Mo3Si (trimolybdenum silicide) [Pm-3n, no. 223], Ca in solid solution, Δμ_i ≤ 0 and vacancy E_f ≥ 0 as the only bounds on the rich limits, no limits from other compounds by RPBE on r2SCAN geometries (remark: the same calculation in r2SCAN missed its lab check) => Mo-rich equilibrium activation enthalpy of diffusion via V_Mo, with its most stable site as the zero of energy 4.40 eV, activation energy for Mo-vacancy-mediated diffusion at equilibrium under Si-rich conditions, referenced to the most stable site 3.99 eV
parallel bilayer of CdI2-type ZnBr2 on ZrS2 sliding from AbC AbC to AbC BcA stacking, registry given bottom first, anions in caps, strained to a shared lattice constant a by optB86b-vdW (remark: not checked against measurements) => lattice constant 3.684 Å, change in the electrostatic potential rise from the vacuum below to the vacuum above -38.5 mV, switchable 2D polarisation (half the magnitude of the change in vertical dipole per unit area) 0.170 pC/m
reaction Ni(iPr-amd)2* + H* → Ni(iPr-amd)* + HiPr-amd* on Si-terminated NiSi2(111), HiPr-amd: N,N'-diisopropylacetamidine, iPr-amd: N,N'-diisopropylacetamidinate by optB88-vdW//rev-vdW-DF2 (remark: the same calculation in rev-vdW-DF2 missed its lab check; the path may rise further; only an estimate, as no saddle converged) => E_TS − E_IS, with the reactants adsorbed separately as the initial state 1.73 eV
pristine TiN(100) after an uptake of 2.8 Cl atoms nm⁻², recoil ejection of TiCl from the surface, recoil: 8.573 eV to whole TiCl, direction: outward normal, Ti-N bonds to surface: 5, depth of group's Ti below highest atom: 2.31 Å, cell: 0.71 nm², temperature: 0 K, one trajectory by r2SCAN molecular dynamics => normal component of the TiCl kinetic energy after 13.32 fs 7.55 eV, normal component of the TiCl kinetic energy after 24.46 fs 5.92 eV, normal component of the TiCl kinetic energy after 39.51 fs 3.82 eV, normal component of the TiCl kinetic energy after 59.11 fs 2.16 eV, normal component of the TiCl kinetic energy after 84.37 fs 1.26 eV, normal component of the TiCl kinetic energy after 118.05 fs 0.70 eV
m-zirconium(IV) oxide, Ir(Zr) defect, charge +2, spin 3/2, about C1 symmetry, nucleus: Ir with 6 O at 1.87 to 2.01 Å, part of the defect and with the most spin by DD-PBE0 on HSE06 geometries (remark: transition-metal guests' couplings missed their lab check; much of the isotropic part may be the PAW potential's error; the PAW potential made test molecules' isotropic parts too large; the orbital term is left out, and may be large; the isotropic part lacks core polarization) => ¹⁹³Ir isotropic hyperfine coupling constant A_iso -72.1 MHz
a Ga dangling bond (backed by two As and one O) near the interface of Al2O3 on cation-terminated In0.5Ga0.5As(001), 0.5 Å into the In0.5Ga0.5As from interface 2, the lower cation-terminated (001) face of In0.5Ga0.5As against Al2O3, total charge 0, reaction: among the atoms of Ga-H + HCl, a step that breaks Ga-H, Al-O, Al-O and O-H and forms Ga-Cl, In-Cl and H-H by r²SCAN (remark: one path at one site in one model; the start was held apart, and is no minimum; the path dips below its start; the start differs between HSE06 and r2SCAN; not checked against measurements) => reaction energy -1.83 eV
interstitial H near the interface of amorphous SiO2 on monolayer MoS2, 0.4 Å into the monolayer MoS2 from interface 1, bonded to 1 O at charge +1, bonded to 1 S at charge -1 by HSE06+D3(BJ) (remark: one site in one model; this method missed its lab check) => vertical level for charge 0 → -1 above the VBM of monolayer MoS2 2.18 eV, Franck-Condon shift in the final state of the 0 → -1 charge transition 0.30 eV, vertical level for charge -1 → 0 above the VBM of monolayer MoS2 1.67 eV, Franck-Condon shift in the final state of the -1 → 0 charge transition 0.21 eV, mass-weighted displacement ΔQ between charge states 0 and -1 5.5 amu^½ Å
CH2CCH2 adsorbate on Al/Cu-terminated η2-CuAl(001) slab (axes b < c < a) by detailed balance with unit sticking on optB88-vdW//rev-vdW-DF2 (remark: the same calculation in rev-vdW-DF2 missed its lab check on binding energies) => log10 of the desorption rate constant in s⁻¹ at 200 °C -7.9, log10 of the desorption rate constant in s⁻¹ at 300 °C -3.4, log10 of the desorption rate constant in s⁻¹ at 400 °C -0.3
reaction Mo((CH3)3CN)2(N(CH3)2)2* → Mo((CH3)3CN)(N(CH3)2)2* + (CH3)3CN* on Si-terminated Mo5Si3(110) by harmonic transition-state theory on RPBE//rev-vdW-DF2 => log10(k_rev/s⁻¹) at 300 °C, per site at unit coverages -11.0, common logarithm of the reaction probability per molecule striking the surface from the gas at 300 °C -34.2
α-aluminum(III) oxide [R-3c, no. 167], nearest-neighbor Hf(Al)–V(O) pair, charge -1, spin 1, about C1 symmetry, nucleus: O with 4 Al at 1.82 to 2.07 Å, 3.05 Å from the atom with the most spin by HSE06 (remark: the ground state is unsure) => ¹⁷O hyperfine coupling (A_xx + A_yy + A_zz)/3 -39.1 MHz, uniaxial hyperfine constant b of the oxygen-17 nucleus (A∥ = a + 2b) -3.55 MHz, eQV_zz/h at the ¹⁷O nucleus 2.57 MHz, EFG asymmetry parameter η 0.55, spin-up minus spin-down electron count in the atom's Voronoi cell 0.068 electrons, site-projected net spin of s character (PAW sphere) 0.008 electrons
one C atom on a free-standing hexagonal BN monolayer with two adjacent atoms missing by HSE06-D3(BJ) on r2SCAN+rVV10 geometries (remark: r2SCAN+rVV10 missed the one such barrier measured; the top is a crossing of two spin states, not a saddle; partly strain, at r2SCAN+rVV10's lattice constant) => ΔE_TS (permeation, pristine-sheet adatom reference) -7.86 eV
C_O+H near the a-SiO2/a-InGaZnO4 interface (model 2), 3.7 angstroms inside the InGaZnO4 (amorphous) from interface 1 by TASK (remark: one site in one model; a metastable level in HSE06; includes a wider rearrangement of the stack; the same calculation in HSE06 missed its lab check) => trap energy E_T − E_V for the +2/+1 transition, with respect to the a-InGaZnO4 valence band 1.28 eV
diamond-cubic Ge [Fd-3m], N on Ge's site next to a vacancy of Ge, at the measured lattice, charge 0, spin 1/2, about Cs symmetry, nucleus: Ge with 3 Ge at 2.45 to 2.47 Å, with the most spin by DD-PBE0 on HSE06 geometries (remark: probably depends on the cell's size; sensitive to the k-mesh; rough, as it's sensitive to the k-mesh; the isotropic part lacks core polarization) => ⁷³Ge isotropic HF parameter a -137 MHz, uniaxial part (A∥ − A_iso)/2 of the Ge-73 hyperfine tensor -12.4 MHz
clean monoclinic HfO2(-111) slab, C atom (bonded to 2 H and 2 C; one of 2 alike) of intact adsorbed BuSH, θ = 0.76 nm⁻² by HSE06 ΔSCF on r2SCAN+rVV10 geometries (remark: not checked against measurements) => core-level C 1s binding-energy shift (relative to C bonded to 2 H and 2 C in gaseous BuSH, the lower in binding energy of 2 such) -0.73 eV
inward diffusive transport of F at the mixed Ni–Si termination of NiSi(111), b < a < c convention, F at 1.3 atoms/nm², from its ground-state adsorption site into its ground-state site within 2.15 Å by rev-vdW-DF2 (remark: not checked against measurements; a whole plane shifted sideways, so it may depend on the slab's size; the saddle leads to a state with a displaced host atom) => overall energy barrier without zero-point correction 3.66 eV, ZPE-corrected barrier minus uncorrected barrier -0.03 eV
tetragonal strontium titanium trioxide, Mn(Ti) defect, charge 0, spin 3/2, about C1 symmetry, nucleus: O with 1 Ti at 1.92 Å, 1 Mn at 1.95 Å and 2 Sr at 2.66 to 2.69 Å, 1.95 Å from the atom with the most spin by DD-PBE0 on HSE06 geometries (remark: some of the distortion may be the host's own; its structure isn't quite that of the measured centre) => ¹⁷O hyperfine coupling (A_xx + A_yy + A_zz)/3 0.51 MHz, uniaxial hyperfine constant b of the oxygen-17 nucleus (A∥ = a + 2b) 1.84 MHz, eQV_zz/h at the ¹⁷O nucleus -3.60 MHz, spin-up minus spin-down electron count in the atom's Voronoi cell 0.012 electrons
aqueous conversion of [In(C6H18N4)(H2O)2]³⁺ (distorted octahedral, singlet, ligand bound by 4 amine N) to [In(C6H19N4)(OH)(H2O)2]³⁺ (octahedral, singlet, ligand bound by 3 amine N, protonated at amine N), balanced by liquid water; ligand, in any protonation state: triethylenetetramine by ωB97M-V/SMD//B3LYP-D4 with no outer waters (remark: not checked against measurements) => standard Gibbs energy change (ΔG°, 25 °C) 10.6 kJ/mol
elementary step MoOCl4* → MoCl4* + O* on the Si termination of tetragonal MoSi2(112) at 7.3 nm⁻² H precoverage, 1.24 nm² of surface per periodic cell by RPBE//rev-vdW-DF2 (remark: the layer rearranges into a higher form than its reference, and a lower one may exist; the barrier may be too high, as the path starts above the reactants' lowest state; the surface itself rearranges) => intrinsic activation energy of the surface step, from the adsorbed reactant 1.50 eV
clean α-quartz SiO2(0001) with its dangling bonds closed by Si-O-Si linkages, reaction ZrCl4 → ZrCl3* + Cl* (dissociative adsorption), calculated in a cell of 1.44 square nanometers by transition-state theory on HSE06-D3(BJ)//r2SCAN+rVV10 (remark: r2SCAN+rVV10 missed its lab check on barriers; may be largely strain) => log10(k/s⁻¹) from the adsorbed state at 300 °C -22.3, log10(k/s⁻¹) from the adsorbed state at 400 °C -17.2
vacant O site near the amorphous Al2O3/monolayer WSe2 interface, 4.3 Å from interface 2 in a-Al2O3, coordinated by 3 Al by r2SCAN+rVV10 (remark: one site in one model; a metastable level in HSE06; the same calculation in HSE06 missed its lab check) => defect level (+1/0) above the valence band edge of monolayer WSe2 1.19 eV
wurtzite GaN with Zn on 16.7% of the cation sites and Si on 16.7% of the cation sites, (0001) film at +2% biaxial strain, one quasi-random Ga32Zn8Si8N48 cell, lowest unconstrained path found for polarization reversal in 48 formula units by HSE06 on r2SCAN+rVV10 geometries => calculated energy band gap (at the transition state) 2.7 eV
amorphous mixed oxide of indium, gallium and zinc in the atomic proportions 2:3:1, O atom (bonded to 1 In and 2 Ga; 2.78 Å from the defect) at an O vacancy (charge 0; the missing O was bonded to 1 In, 2 Ga and 1 Zn; nearest metals In at 1.6 Å, Ga at 1.7 Å, Ga at 2.3 Å, Zn at 2.8 Å and Ga at 3.4 Å) by LAK on r2SCAN geometries (remark: such values missed their lab check; a learned potential made the glass) => nuclear quadrupole coupling constant C_Q of ¹⁷O 3.45 MHz
interstitial B at the Σ5 (310)[001] symmetric tilt grain boundary in fcc Cu, one B atom per 0.20 nm² of boundary, pulled along its normal at 0 K with the lateral lattice held, 40-site bicrystal 3.6 Å across at its narrowest with boundaries 12 Å apart by RPBE (remark: not checked against measurements) => gain in theoretical tensile strength over the clean boundary (negative if weakened) 12.4 %
added Ag atom in a-Al2O3, in charge state +2, E_F = (E_VBM + E_CBM)/2, averaged over the most favourable site per cell by HSE06 on r2SCAN geometries (remark: not checked against measurements; a learned potential made the glass; the glass settled further in some cells) => solution energy relative to an isolated Ag atom 1.06 eV